DFT results

HSE06 predicts that NbVMoO<sub>8</sub> [Cm] (remark: doubtful: the cell and its end members may not have kept one structure) has an energy of mixing from V2MoO8 and Nb2MoO8 in the Cm structure of 14.22 meV/atom.